Simulation summary

- AlFeMnMoV (space group R3m): DFT-PBEsol (remark: without LO-TO splitting) highest zone-center phonon frequency 379 cm-1
- Al<sub>2</sub>AgTi (space group I-4m2): DFT-PBEsol (remark: without LO-TO splitting) highest zone-center phonon frequency 322 cm-1
- PtMo<sub>4</sub>Ta<sub>5</sub> (space group P4/mmm): PET-OMAD-S (machine-learned potential) (remark: without LO-TO splitting) highest zone-center phonon frequency 234 cm-1
- GaMnInF<sub>6</sub> (space group P312): PET-OMat-S (machine-learned potential) (remark: without LO-TO splitting) highest zone-center phonon frequency 469 cm-1
- Al<sub>2</sub>Ti<sub>6</sub>C (space group Fm-3m): DFT-PBEsol (remark: without LO-TO splitting) highest zone-center phonon frequency 623 cm-1
- Zr<sub>4</sub>Mg<sub>3</sub> (space group I4/mmm): DFT-PBEsol (remark: without LO-TO splitting) highest zone-center phonon frequency 232 cm-1
- NiSrGe<sub>3</sub> (space group I4mm): DFT-PBEsol (remark: without LO-TO splitting) highest zone-center phonon frequency 242 cm-1
- SnB<sub>2</sub>O<sub>3</sub>F<sub>2</sub> (space group P31m): rVV10 (remark: without LO-TO splitting) highest zone-center phonon frequency 945 cm-1
- PtTa<sub>8</sub> (space group Fmmm): DFT-PBEsol (remark: without LO-TO splitting) highest zone-center phonon frequency 172 cm-1
- FeYF<sub>6</sub> (space group C2/m): SevenNet-0 (machine-learned potential) (remark: without LO-TO splitting) highest zone-center phonon frequency 535 cm-1
- ordered PbSnSe<sub>0.5</sub>Te<sub>1.5</sub> (space group C2/m): DFT-PBEsol (remark: without LO-TO splitting) highest zone-center phonon frequency 116 cm-1
- HfSc<sub>4</sub>Mg<sub>3</sub> (space group P4/mmm): PET-MAD-S 1.6 (machine-learned potential) (remark: without LO-TO splitting) highest zone-center phonon frequency 254 cm-1
- Zn2SeTe (space group Cm): MACE-MPA-0+D3(BJ) (machine-learned potential) (remark: without LO-TO splitting) highest zone-center phonon frequency 214 cm-1
- BaZrPd2Sb2 (space group P-3m1): DFT-PBEsol (remark: without LO-TO splitting) highest zone-center phonon frequency 173 cm-1
- Cu<sub>2</sub>Ac<sub>2</sub>O<sub>5</sub> (space group C2/m): MACE-MPA-0 (machine-learned potential) (remark: without LO-TO splitting) highest zone-center phonon frequency 543 cm-1
- AlAg<sub>2</sub>Pd<sub>2</sub> (space group I4/mmm): DFT-PBEsol (remark: without LO-TO splitting) highest zone-center phonon frequency 337 cm-1
- ordered Cd<sub>0.4</sub>Hg<sub>0.6</sub>S<sub>0.2</sub>Te<sub>0.8</sub> (space group Cm): DFT-PBEsol (remark: without LO-TO splitting) highest zone-center phonon frequency 256 cm-1
- IrCo2Al (space group P4/mmm): MACE-MPA-0 (machine-learned potential) (remark: doubtful: it relaxed to a cell whose proportions differ from the given one's by over 8%; without LO-TO splitting) highest zone-center phonon frequency 258 cm-1
- CoSeBr (space group Pmmn): rVV10 (remark: without LO-TO splitting) highest zone-center phonon frequency 275 cm-1
- Mo<sub>3</sub>TaTi<sub>2</sub> (space group P3m1): SevenNet-l3i5 (machine-learned potential) (remark: without LO-TO splitting) highest zone-center phonon frequency 247 cm-1
- Pb3S2Se (space group Immm): DFT-PBEsol (remark: without LO-TO splitting) highest zone-center phonon frequency 203 cm-1
- NiFe<sub>2</sub>Mn (space group R-3m): MEAM (force field) (remark: without LO-TO splitting) highest zone-center phonon frequency 259 cm-1
- CuAgSr (space group I-4m2): DFT-PBEsol (remark: without LO-TO splitting) highest zone-center phonon frequency 208 cm-1
- AlInAu<sub>3</sub> (space group P2<sub>1</sub>/m): PET-MAD-S 1.6 (machine-learned potential) (remark: without LO-TO splitting) highest zone-center phonon frequency 282 cm-1